{"formula": "In3Al3P5N", "sg": "P3m1", "xc": "DFT-r2SCAN", "remark": "without LO-TO splitting", "top zone-centre optical mode [1/cm]": 708}
{"formula": "CrMoNi10", "sg": "I4/mmm", "xc": "r2SCAN+rVV10", "remark": "doubtful", "N(E) within ~0.4 eV of E_F [states/eV per atom]": 1.101, "DOS spin polarization near E_F [%]": -50.27, "maximum local spin moment [μ_B]": 1.852}
{"formula": "ZrPd5", "sg": "Cmmm", "xc": "DFT-HSE06", "softest optical mode frequency at q = 0 (negative if unstable) [1/cm]": 115.3}
{"formula": "MgCaZn3Se5", "sg": "Imm2", "xc": "DFT-PBEsol", "remark": "without LO-TO splitting", "top zone-centre optical mode [1/cm]": 324}
{"formula": "ordered BaZnSi0.5Ge0.5", "sg": "P-6m2", "xc": "DFT-PBEsol", "N(E) within ~0.2 eV of E_F [states/eV per atom]": 0.318, "Hill shear modulus [GPa]": 31.68, "polycrystalline Young's modulus (Hill) [GPa]": 77.71, "single-crystal elastic constant C11 [GPa]": 97.82, "single-crystal elastic constant C12 [GPa]": 26.08, "single-crystal elastic constant C13 [GPa]": 27.51}
{"formula": "ordered TiRhAs0.5P0.5", "sg": "P-4m2", "case": "in the Zr2Rh2AsP lattice", "xc": "DD-RSH-CAM", "theoretical band gap [eV]": 1.38}
{"formula": "CaYC4", "sg": "Cmmm", "case": "uniaxial strain ε = +3% along [001]", "xc": "N12", "N(E) within ~0.2 eV of E_F [states/eV per atom]": 0.157, "energy difference ΔE with respect to the unstrained lattice [meV atom⁻¹]": 5.286, "uniaxial stress (tension positive) [GPa]": 3.976}
{"formula": "Sc2Ni2Pb", "sg": "Immm", "xc": "DFT-r2SCAN", "remark": "without LO-TO splitting", "top zone-centre optical mode [1/cm]": 260}
{"formula": "CaBeAsH", "sg": "P3m1", "xc": "DFT-HSE06", "heat of formation [eV per atom]": -0.82}
{"formula": "CoSi", "sg": "Pnma", "case": "under biaxial strain of +2.4% in the (001) plane", "xc": "DFT-PBEsol", "N(E) within ~0.2 eV of E_F [states/eV per atom]": 0.735, "energy difference ΔE with respect to the unstrained lattice [meV atom⁻¹]": 13.74, "average in-plane normal stress (+ tensile, − compressive) [GPa]": 7.733}
{"formula": "CrPtS2", "sg": "R-3m", "xc": "MVS", "theoretical band gap [eV]": 0.00}
{"formula": "Ca4TiSiO8", "sg": "Cmmm", "xc": "MS2", "remark": "doubtful: it includes the strain energy of another functional's geometry", "alloy formation enthalpy from the I4/mmm parent compounds Ca2SiO4 and Ca2TiO4 [meV atom⁻¹]": -22.42}